Simulation summary

We ran HSE on oxygen vacancy with incorporated nitrogen near the interface between amorphous HfO2 and the amorphous In2O3 beneath it (2.4 Å into the amorphous In2O3 from interface 1) (remark: one site in one model; a metastable level; the glass itself may hold the carrier; includes a wider rearrangement of the stack; this method missed its lab check) and found that its ε(+3/+2) − E_VBM, a-In2O3 is 1.53 eV and its ε(0/-1) − E_VBM, a-In2O3 is 1.89 eV.